Computed values

At the r2SCAN+rVV10 level, ordered Cs0.5Rb0.5SnI2.5Br0.5 [Pmc21] shows a shear elastic modulus of 7 GPa and a Young's modulus E of 18 GPa.
According to r2SCAN, Al40 Bi1 N39 [Cm] has a mass density of 3.55 g/cm³, an energy above the convex hull of competing phases of 94 meV atom⁻¹ and an atomization energy per atom of 5.66 eV per atom.